Computed values

| Crystal | Symmetry | Case | measured | Method | Remark | E_f [eV/atom] |
|---|---|---|---|---|---|---|
| LiGeNbO5 | Pnma | - | - | DFT (PBEsol) | doubtful: it includes the strain energy of another functional's geometry | -2.30 |
| HfZr2TiN2 | Amm2 | - | - | vdW-DF-C09 | doubtful: it includes the strain energy of another functional's geometry | -1.55 |
| intermetallic WNi | P4/mmm, #123 | - | - | PW91 | - | 0.06 |
| Pt2GeSi | P21/m | - | - | DFT (PBEsol) | - | -0.62 |
| Ta2Mo8Ge3Si3 | C2, #5 | - | - | r²SCAN+rVV10 | doubtful: it includes the strain energy of another functional's geometry | -0.27 |
| magnesium hafnium titanium oxide Mg2HfTiO6 | R3m, #160 | - | - | DFT (PBE) | - | -2.77 |
| hafnium monosilicide (HfSi) | P6_3/mmc, #194 | - | HfSi (Pnma): formation enthalpy = -142 kJ/mol (298 K) | DFT (PBEsol) | doubtful: it includes the strain energy of another functional's geometry | -0.46 |
| M'-lutetium tantalate | P2/c, #13 | - | - | DFT (PBEsol) | - | -3.29 |
| In4Ga2Al2SbAs7 | Amm2, #38 | - | - | DFT (PBEsol) | - | -0.24 |
| aluminum gallium carbide Al5Ga7C3 | P1, #1 | - | - | PBE+D3 | doubtful: it includes the strain energy of another functional's geometry | 0.30 |
| hexagonal cadmium(II) sulfide | - | - | formation enthalpy = -161.9 kJ/mol, or -0.839 eV/atom (hexagonal) | PBEsol+D3(BJ) | - | -0.69 |
| Al3V3N8 | R3 | - | - | DFT (PBEsol) | doubtful | -0.83 |
| In2Ga3AlSb3As3 | Cm | - | - | DFT (PBEsol) | - | -0.16 |
| intermetallic MoIr | R-3m, #166 | - | - | revPBE | doubtful: it includes the strain energy of another functional's geometry | -0.10 |
| cobalt hafnium zirconium germanide Co4HfZrGe4 | Cmmm, #65 | - | - | MACE-MPA-0 (machine-learned potential) | - | -0.45 |
| Cd3Br4Cl2 | P-1 | sheet, 1 layer | - | r²SCAN+D4 | doubtful: it includes the strain energy of another functional's geometry | -1.24 |